Simulation summary

Formula, Case, Theory, Remark, Chemical shift of the O K absorption edge onset vs. the same atom with the defect absent [eV], Shift of the intensity-weighted mean energy of the O K-edge absorption vs. the same atom with the defect absent [eV]
amorphous In-Ga-O with In:Ga = 3:1, "O atom (neighbours In at 2.11 Å (which has 5 O), In at 2.14 Å (5 O), In at 2.25 Å (5 O), In at 2.55 Å (5 O); 2.35 Å from the defect) at an O vacancy (charge +2; the missing O was bonded to 3 In; nearest metals In at 2.2 Å, In at 2.3 Å, In at 2.4 Å, Ga at 3.6 Å and Ga at 3.8 Å)", LAK with a full core hole on r2SCAN geometries, such values missed their lab check; a learned potential made the glass; includes a lasting rearrangement of the glass, -0.01, -0.14
amorphous In-Zn-O with In:Zn = 1:5, "O atom (neighbours Zn at 2.01 Å (which has 4 O), Zn at 2.02 Å (4 O), In at 2.07 Å (4 O), Zn at 2.13 Å (5 O); 2.55 Å from the defect) at an O vacancy (charge 0; the missing O was bonded to 3 In and 2 Zn; nearest metals In at 1.5 Å, Zn at 2.2 Å, Zn at 2.3 Å, In at 2.6 Å and In at 2.6 Å)", r2SCAN with a full core hole, such values missed their lab check; a learned potential made the glass, -0.98, -0.36
amorphous Ga-Zn-O with Ga:Zn = 5:1, "O atom (neighbours Ga at 1.86 Å (which has 4 O), Ga at 1.86 Å (4 O), Ga at 1.97 Å (4 O); 2.4 Å from the defect) at an O vacancy (charge 0; the missing O was bonded to 3 Ga; nearest metals Ga at 1.4 Å, Ga at 1.6 Å, Ga at 2.0 Å, Ga at 2.8 Å and Zn at 3.1 Å)", r2SCAN with a full core hole, such values missed their lab check; a learned potential made the glass, -0.20, -0.10
amorphous In-Ga-Zn oxide (In:Ga:Zn = 4:1:1), "O atom (of a hydroxyl; neighbours In at 2.09 Å (which has 5 O), In at 2.28 Å (6 O), In at 2.41 Å (6 O); H at 0.972 Å; 0.97 Å from the defect) at interstitial H (charge +1; as a hydroxyl; nearest metals In at 2.5 Å, In at 2.5 Å, In at 2.8 Å, In at 3.0 Å and In at 3.3 Å)", LAK with a full core hole on r2SCAN geometries, such values missed their lab check; a learned potential made the glass, 2.29, 0.80
amorphous phase of In-Ga-Zn-O with 2:1:1 cation stoichiometry, "O atom (of a hydroxyl; neighbours Zn at 2.08 Å (which has 4 O), In at 2.17 Å (6 O), Zn at 2.21 Å (6 O); H at 0.972 Å; 0.97 Å from the defect) at interstitial H (charge +1; as a hydroxyl; nearest metals Zn at 2.5 Å, In at 2.6 Å, Zn at 2.7 Å, Ga at 2.9 Å and Zn at 2.9 Å)", r2SCAN with half a core hole, such values missed their lab check; a learned potential made the glass; includes a lasting rearrangement of the glass, 1.87, 1.29
amorphous Ga-Zn-O with Ga:Zn = 1:2, "O atom (of a hydroxyl; neighbours Ga at 1.88 Å (which has 4 O), Zn at 1.98 Å (4 O); H at 1.037 Å; 1.04 Å from the defect) at interstitial H (charge +1; as a hydroxyl; nearest metals Ga at 2.3 Å, Zn at 2.4 Å, Ga at 2.4 Å, Ga at 2.6 Å and Zn at 2.7 Å)", LAK with a full core hole on r2SCAN geometries, such values missed their lab check; a learned potential made the glass, 1.77, 0.97
amorphous In-Zn-O with In:Zn = 1:2, "O atom (of a hydroxyl; neighbours Zn at 1.92 Å (which has 4 O), Zn at 2.02 Å (4 O), In at 2.34 Å (6 O); H at 1.031 Å; 1.03 Å from the defect) at interstitial H (charge +1; as a hydroxyl; nearest metals Zn at 2.3 Å, Zn at 2.4 Å, Zn at 2.5 Å, In at 2.6 Å and Zn at 2.7 Å)", r2SCAN with half a core hole, such values missed their lab check; a learned potential made the glass; includes a lasting rearrangement of the glass, 1.73, 1.58
amorphous Ga-Zn-O with Ga:Zn = 2:1, "O atom (neighbours Ga at 1.86 Å (which has 4 O), Ga at 1.89 Å (4 O), Ga at 1.95 Å (3 O); 3.18 Å from the defect) at an O vacancy (charge 0; the missing O was bonded to 2 Ga and 1 Zn; nearest metals Zn at 1.6 Å, Ga at 1.7 Å, Ga at 2.4 Å, Ga at 3.1 Å and Ga at 3.2 Å)", LAK with a full core hole on r2SCAN geometries, such values missed their lab check; a learned potential made the glass, -0.61, 0.15
amorphous In-Zn oxide (In:Zn = 2:1), "O atom (neighbours Zn at 2.13 Å (which has 4 O), In at 2.16 Å (6 O), In at 2.16 Å (5 O), In at 2.24 Å (6 O); 1.73 Å from the defect) at an O vacancy (charge +2; the missing O was bonded to 3 In and 1 Zn; nearest metals Zn at 2.0 Å, In at 2.4 Å, In at 2.5 Å, In at 2.6 Å and In at 3.3 Å)", LAK with a full core hole on r2SCAN geometries, such values missed their lab check; a learned potential made the glass, 0.13, -0.55
amorphous Ga-Zn-O with Ga:Zn = 1:1, "O atom (neighbours Ga at 1.85 Å (which has 4 O), Ga at 1.87 Å (4 O), Zn at 2.00 Å (3 O), Zn at 2.43 Å (4 O); 3.48 Å from the defect) at an O vacancy (charge 0; the missing O was bonded to 2 Ga and 1 Zn; nearest metals Ga at 1.4 Å, Zn at 1.8 Å, Ga at 2.1 Å, Ga at 3.3 Å and Zn at 3.3 Å)", r2SCAN with half a core hole, such values missed their lab check; a learned potential made the glass, -0.62, 0.19
amorphous phase of In-Ga-Zn-O with 2:3:1 cation stoichiometry, "O atom (neighbours Ga at 1.76 Å (which has 3 O), In at 2.06 Å (6 O), Zn at 2.17 Å (5 O); 3.11 Å from the defect) at an O vacancy (charge +2; the missing O was bonded to 2 In and 2 Ga; nearest metals Ga at 2.4 Å, In at 2.5 Å, Ga at 2.6 Å, In at 2.9 Å and In at 3.6 Å)", r2SCAN with a full core hole, such values missed their lab check; a learned potential made the glass, -1.39, -0.16
amorphous phase of In-Ga-Zn-O with 3:1:2 cation stoichiometry, "O atom (of a hydroxyl; neighbours In at 2.08 Å (which has 6 O), In at 2.13 Å (6 O), Zn at 2.15 Å (5 O); H at 1.005 Å; 1.01 Å from the defect) at interstitial H (charge +1; as a hydroxyl; nearest metals In at 2.5 Å, Ga at 2.5 Å, In at 2.6 Å, In at 2.7 Å and Zn at 2.8 Å)", r2SCAN with a full core hole, such values missed their lab check; a learned potential made the glass, 2.04, 1.17
amorphous In-Ga-O with In:Ga = 1:5, "O atom (of a hydroxyl; neighbours Ga at 2.00 Å (which has 5 O), In at 2.23 Å (6 O), Ga at 2.26 Å (6 O); H at 0.981 Å; 0.98 Å from the defect) at interstitial H (charge +1; as a hydroxyl; nearest metals Ga at 2.4 Å, Ga at 2.6 Å, Ga at 2.7 Å, In at 2.8 Å and In at 2.9 Å)", r2SCAN with a full core hole, such values missed their lab check; a learned potential made the glass, 1.79, 0.72
amorphous In-Zn oxide (In:Zn = 1:1), "O atom (neighbours In at 2.05 Å (which has 4 O), In at 2.06 Å (5 O), In at 2.15 Å (6 O); 3.3 Å from the defect) at an O vacancy (charge +2; the missing O was bonded to 4 In; nearest metals In at 2.3 Å, In at 2.5 Å, In at 2.7 Å, In at 2.8 Å and Zn at 3.1 Å)", LAK with a full core hole on r2SCAN geometries, such values missed their lab check; a learned potential made the glass; includes a lasting rearrangement of the glass, -0.32, 0.27
amorphous phase of In-Ga-Zn-O with 2:1:3 cation stoichiometry, "O atom (neighbours Zn at 1.90 Å (which has 2 O), Zn at 1.96 Å (4 O), Zn at 2.03 Å (5 O), Zn at 2.08 Å (4 O); 2.83 Å from the defect) at an O vacancy (charge 0; the missing O was bonded to 1 In and 2 Zn; nearest metals Zn at 1.2 Å, In at 1.8 Å, Zn at 2.5 Å, Zn at 3.3 Å and Zn at 3.3 Å)", LAK with a full core hole on r2SCAN geometries, such values missed their lab check; a learned potential made the glass, -0.40, 0.00
amorphous phase of In-Ga-Zn-O with 1:1:2 cation stoichiometry, "O atom (neighbours Ga at 1.94 Å (which has 4 O), In at 2.10 Å (5 O), In at 2.16 Å (6 O); 1.68 Å from the defect) at an O vacancy (charge +2; the missing O was bonded to 4 In; nearest metals In at 2.3 Å, In at 2.4 Å, In at 2.4 Å, Zn at 2.8 Å and In at 3.3 Å)", r2SCAN with half a core hole, such values missed their lab check; a learned potential made the glass; includes a lasting rearrangement of the glass, -0.86, -0.47
amorphous InGaZnO4 (cooled at 3 K/ps), "O atom (neighbours Ga at 1.74 Å (which has 3 O), Zn at 1.95 Å (4 O), Zn at 2.00 Å (4 O); 3.03 Å from the defect) at an O vacancy (charge +2; the missing O was bonded to 1 In, 1 Ga and 1 Zn; nearest metals Zn at 2.2 Å, Ga at 2.5 Å, In at 2.7 Å, Ga at 3.2 Å and In at 3.4 Å)", LAK with a full core hole on r2SCAN geometries, such values missed their lab check; a learned potential made the glass, -1.43, -0.18
amorphous In-Ga-O with In:Ga = 2:1, "O atom (of a hydroxyl; neighbours In at 2.13 Å (which has 6 O), In at 2.16 Å (6 O); H at 0.985 Å; 0.98 Å from the defect) at interstitial H (charge +1; as a hydroxyl; nearest metals In at 2.5 Å, In at 2.6 Å, In at 2.7 Å, In at 2.7 Å and Ga at 3.2 Å)", LAK with a full core hole on r2SCAN geometries, such values missed their lab check; a learned potential made the glass, 1.53, 0.94
amorphous phase of In-Ga-Zn-O with 5:1:3 cation stoichiometry, "O atom (neighbours Ga at 1.82 Å (which has 4 O), Zn at 1.99 Å (4 O), In at 2.10 Å (5 O); 2.57 Å from the defect) at an O vacancy (charge +2; the missing O was bonded to 2 In and 1 Ga; nearest metals In at 1.4 Å, In at 2.5 Å, Zn at 2.9 Å, Ga at 3.0 Å and Zn at 3.3 Å)", r2SCAN with half a core hole, such values missed their lab check; a learned potential made the glass; includes a lasting rearrangement of the glass, -0.63, -0.01